MnPd2 (space group Pnma, orthorhombic)
functional: r2SCAN meta-GGA
E_f: -0.41 eV/atom